First-principles data

amorphous InGaZnO4 slab bearing 6.9 OH per square nanometer of surface, band of the O-H stretch of hydrogen-bonded OH bonded to Ga and In (the higher in wavenumber of 2 such; one mode per cell) at the reacting site after the step O-H* + MoO2Cl2 → O-MoO2Cl* + HCl, 1.2 nm² cell / rev-vdW-DF2 (remark: not checked against measurements; one small patch, and a learned potential made the glass; the product may have lower forms) / integrated IR absorption intensity per cell, polarised along the surface normal: 82 km/mol
single Pd adatom on Si(100)-(2×1):H (1 H per Si dimer atom) / HSE06+D3(BJ)//r2SCAN+rVV10 (remark: the same calculation in r2SCAN+rVV10 missed its lab check on metal adatoms; the adatom is metastable, as it's lower once it enters or rearranges the surface) / adsorption energy referenced to the isolated gas-phase atom (negative if bound): -3.072 eV
amorphous GeSe, reaction Ge-Ge + NH3 → Ge-NH2 + H-Ge of one molecule with one Ge-Ge bond, at one 2.6 Å bond picked as typical, with the attacked Ge bonded to 3 Se and 1 Ge, and the leaving Ge to 2 Se and 1 Ge at angles of 94° and 103° to the bond, in the product / r2SCAN+rVV10 (remark: a learned potential made the glass; the attacked bond doesn't fully break) / d(Ge_attacked–Ge_leaving): 2.51 Å / distance between the attacked Ge and the N of the molecule: 1.85 Å / distance between the attacking molecule's nitrogen and the transferring hydrogen: 2.76 Å / separation between the departing germanium and the hydrogen being transferred: 1.55 Å
amorphous Al2O3 with 7.2 × 10¹⁴ F atoms/cm², etch step *AlF2 + HF(g) → *AlF2-F + H (on 1 O) (HF splitting its H-F bond), at a site with one Al that starts bonded to F at 1.65, F at 1.72, O at 1.79 and O at 1.82 Å, 1.11 nm² cell / r2SCAN+rVV10 (remark: not checked against measurements; one patch of a glass that a learned potential made; one site of one small amorphous model; the surface is metastable, as it has a lower form) / adsorption energy E_ads before reaction (negative = exothermic): -1.01 eV / E_rxn (product minus isolated reactants): -1.10 eV
a free-standing (010) film of 6 cation layers cut from polar orthorhombic (Pca21) HfO2, polar axis c, 2×1 cell, bare, doped with 2 N for O and 1 O vacancy per 53 Å² cell, dopants in the outermost cation layer at the face with the higher vacuum level before doping / one-shot HSE06 on r2SCAN+rVV10 orbitals and geometries (remark: not checked against measurements; the k-mesh can miss a band edge) / IP (face with the higher vacuum level prior to doping): 8.31 eV / IP (face with the lower vacuum level prior to doping): 8.61 eV / EA, face with the higher undoped vacuum level: 3.27 eV / electron affinity at the face with the lower vacuum level before doping: 3.57 eV / theoretical energy gap (counting any surface states): 5.04 eV
reaction Ru(cymene)(tmm)* → Ru(CH2C(CH)CH2)(cymene)* + H* on Ru(0001) precovered with 3.8 NH per nm², 1.59 nm² cell, cymene: p-cymene, tmm: trimethylenemethane / RPBE//rev-vdW-DF2 (remark: the clean surface's value is doubtful; the top lies below the separated reactants or products) / transition-state destabilisation relative to the clean surface, both energies referenced to the gas (positive = less stable): 0.77 eV
GaN(10-10), with one F on each top Ga and one H on each top N, Hf atom (in Cl4Hf; bonded to 4 Cl, and to 2 F of the surface) of reacted HfCl4 (turned into Cl4FHf (with F from the slab, on F and Ga)), coverage 1.01 per nm² / r2SCAN on r2SCAN+rVV10 geometries (remark: other products may be lower) / Bader charge on Hf in the ground state: 2.48 e / QTAIM charge of Hf in the presence of the core hole, including the hole's charge: 2.54 e / gain in QTAIM electron population of the adsorbate due to the core hole (exaggerates the charge transfer): 0.24
reaction Al(dmap)(CH3)2* → Al(CH3)2* + dmap* on Al/Cu-terminated η2-CuAl(001) (axes b < c < a), dmap: 1-dimethylamino-2-propoxide / harmonic transition-state theory on RPBE//rev-vdW-DF2 (remark: the barrier may be too low, as DFT didn't follow the whole path) / lg(k_fwd/s⁻¹) at 200 °C: 3.0 / lg(k_fwd/s⁻¹) at 300 °C: 4.8 / lg(k_fwd/s⁻¹) at 400 °C: 6.0 / log10 of the reverse rate constant in s⁻¹ at 300 °C, per site at unit coverages: 4.7 / log10 of the reaction probability per gas-surface collision at 300 °C: -13.4